Computed values

r2SCAN+rVV10 with HSE06 band edges run on P-3m1 CaCd2P2(10-11) on P21/c Ba2TiO4(001) finished: valence band offset of CaCd2P2 with respect to Ba2TiO4 = 3.08 eV, conduction band offset of CaCd2P2 with respect to Ba2TiO4 = -1.07 eV
r2SCAN+rVV10 with HSE06 band edges run on tetragonal barium orthostannate (001)/trigonal CaZn2As2 (0001) finished: valence band offset of Ba2SnO4 with respect to CaZn2As2 = -2.86 eV, conduction band offset of Ba2SnO4 with respect to CaZn2As2 = 0.345 eV
r2SCAN+rVV10 with HSE06 band edges run on antifluorite potassium telluride (110)/trigonal silica (01-11), lattice match 3 finished: valence band offset of K2Te with respect to SiO2 = 4.10 eV, conduction band offset of K2Te with respect to SiO2 = -0.981 eV
r2SCAN+rVV10 with HSE06 band edges run on M'-GdTaO4 (001)/orthorhombic calcium zirconate (100) (remark: 4f levels left out) finished: valence band offset of GdTaO4 with respect to CaZrO3 = -0.264 eV, conduction band offset of GdTaO4 with respect to CaZrO3 = -0.294 eV
r2SCAN+rVV10 with HSE06 band edges run on R3m MoS2(0001) on Pnma MoO3(100) finished: valence band offset of MoS2 with respect to MoO3 = 2.86 eV, conduction band offset of MoS2 with respect to MoO3 = 1.07 eV
r2SCAN+rVV10 with HSE06 band edges run on monoclinic indium germanate (010)/rhombohedral zinc metatitanate (0001) finished: valence band offset of In2Ge2O7 with respect to ZnTiO3 = -0.167 eV, conduction band offset of In2Ge2O7 with respect to ZnTiO3 = -1.05 eV
r2SCAN+rVV10 with HSE06 band edges run on cubic germanium telluride (100)/tetragonal barium orthostannate (001) finished: valence band offset of GeTe with respect to Ba2SnO4 = 4.41 eV, conduction band offset of GeTe with respect to Ba2SnO4 = 0.273 eV
r2SCAN+rVV10 with HSE06 band edges run on cubic boron arsenide (110)/cubic zinc sulfide (110) finished: valence band offset of BAs with respect to ZnS = 1.88 eV, conduction band offset of BAs with respect to ZnS = 0.233 eV
r2SCAN+rVV10 with HSE06 band edges run on monoclinic yttrium niobate (22-1)/monoclinic strontium germanate (10-1) finished: valence band offset of YNbO4 with respect to SrGeO3 = 0.288 eV, conduction band offset of YNbO4 with respect to SrGeO3 = 0.203 eV
r2SCAN+rVV10 with HSE06 band edges run on Fd-3m ZnGa2O4(100) on P42/nmc HfO2(001) finished: valence band offset of ZnGa2O4 with respect to HfO2 = -0.179 eV, conduction band offset of ZnGa2O4 with respect to HfO2 = -2.06 eV
r2SCAN+rVV10 with HSE06 band edges run on cubic strontium chloride (111)/cubic strontium fluoride (111) finished: valence band offset of SrCl2 with respect to SrF2 = 1.67 eV, conduction band offset of SrCl2 with respect to SrF2 = -0.752 eV
r2SCAN+rVV10 with HSE06 band edges run on orthorhombic Gd3NbO7 (100)/cubic zirconia (110) (remark: 4f levels left out) finished: valence band offset of Gd3NbO7 with respect to ZrO2 = 0.352 eV, conduction band offset of Gd3NbO7 with respect to ZrO2 = -0.384 eV
r2SCAN+rVV10 with HSE06 band edges run on cubic potassium zinc fluoride (100)/cubic germanium (100) finished: valence band offset of KZnF3 with respect to Ge = -4.12 eV, conduction band offset of KZnF3 with respect to Ge = 1.59 eV
r2SCAN+rVV10 with HSE06 band edges run on rhombohedral yttrium iodide (0001)/scheelite-type CaZnF4 (112) finished: valence band offset of YI3 with respect to CaZnF4 = 3.08 eV, conduction band offset of YI3 with respect to CaZnF4 = -1.36 eV
r2SCAN+rVV10 with HSE06 band edges run on cubic strontium oxide (100)/tetragonal copper gallium sulfide (101), lattice match 2 finished: valence band offset of SrO with respect to CuGaS2 = -0.598 eV, conduction band offset of SrO with respect to CuGaS2 = 1.99 eV
r2SCAN+rVV10 with HSE06 band edges run on orthorhombic Na2PtO2 (001)/monoclinic strontium dialuminate (001) finished: valence band offset of Na2PtO2 with respect to SrAl4O7 = 1.47 eV, conduction band offset of Na2PtO2 with respect to SrAl4O7 = -0.935 eV
r2SCAN+rVV10 with HSE06 band edges run on tetragonal zinc phosphide (001)/cubic gallium arsenide (100) finished: valence band offset of Zn3P2 with respect to GaAs = 0.260 eV, conduction band offset of Zn3P2 with respect to GaAs = 0.125 eV
r2SCAN+rVV10 with HSE06 band edges run on tetragonal AlInP2 (112) [zincblende (110)]/tetragonal Sr4P2O (001) finished: valence band offset of AlInP2 with respect to Sr4P2O = -0.149 eV, conduction band offset of AlInP2 with respect to Sr4P2O = 0.132 eV
r2SCAN+rVV10 with HSE06 band edges run on zinc-blende zinc telluride (110)/rhombohedral RbHoSe2 (10-14) (remark: 4f levels left out) finished: valence band offset of ZnTe with respect to RbHoSe2 = 0.501 eV, conduction band offset of ZnTe with respect to RbHoSe2 = -0.0292 eV
r2SCAN+rVV10 with HSE06 band edges run on orthorhombic zinc monoantimonide (100)/cubic silicon (110) finished: valence band offset of ZnSb with respect to Si = 0.218 eV
r2SCAN+rVV10 with HSE06 band edges run on cubic strontium oxide (100)/orthorhombic Sr3GeO (010) finished: valence band offset of SrO with respect to Sr3GeO = -3.40 eV, conduction band offset of SrO with respect to Sr3GeO = 0.713 eV
r2SCAN+rVV10 with HSE06 band edges run on cubic gallium phosphide (110)/cubic lanthanum hafnate (110) finished: valence band offset of GaP with respect to La2Hf2O7 = 2.62 eV, conduction band offset of GaP with respect to La2Hf2O7 = -1.07 eV
r2SCAN+rVV10 with HSE06 band edges run on monoclinic ditellurium pentoxide (10-1)/tetragonal tin dioxide (101), lattice match 3 finished: valence band offset of Te2O5 with respect to SnO2 = 0.308 eV, conduction band offset of Te2O5 with respect to SnO2 = 0.790 eV
r2SCAN+rVV10 with HSE06 band edges run on I41/a BaMoO4(001) on C2/m Al2O3(100) finished: valence band offset of BaMoO4 with respect to Al2O3 = -1.05 eV, conduction band offset of BaMoO4 with respect to Al2O3 = -2.16 eV